DFT results

ordered Cd$_{0.25}$Zn$_{0.75}$Te (R3m), (11-20) surface plane, slab thickness = 10.9 Å by PBEsol+D3 -> electron affinity χ 3.59 eV
1T-palladium diselenide, isolated sheet, 1-layer-thick film by r2SCAN+D3(BJ) -> electron affinity χ 4.87 eV [experimental value: PdSe2 (Pbca): electron affinity 4.35 eV (nanostructure, 10.5 nm thick nanosheet)]
In1 S3 Si1 (C2/m), isolated sheet, 1-layer-thick film by r2SCAN+rVV10 -> electron affinity χ 4.31 eV
O5 Si2 Zn1 (Cmcm), (0 0 1) surface plane, slab thickness = 14.6 Å by DFT (LDA) -> electron affinity χ 4.67 eV
Ba2GeO4 (I4/mmm), (001) surface, 19.4 Å film by HSEsol -> electron affinity χ 0.58 eV
Au1 P1 Sr1 (Immm), (1 0 0) surface plane, slab thickness = 4.3 Å by SOGGA -> electron affinity χ 3.09 eV
ordered Hg$_{0.75}$Zn$_{0.25}$Se$_{0.5}$Te$_{0.5}$ (R3m), (11-20) surface plane, slab thickness = 6.6 Å by DFT-HSE06 -> electron affinity χ 4.02 eV
Br2 Cs1 (I4/mmm), (1 1 0) surface plane, slab thickness = 13.8 Å by DFT (LDA) -> electron affinity χ 3.63 eV